Calculated properties

Q: What does PBEsol give for tantalum pentoxide (No. 12) (biaxially strained by -0.75% in the (010) plane)?
A: The effective mass of electrons is 0.70 m_0.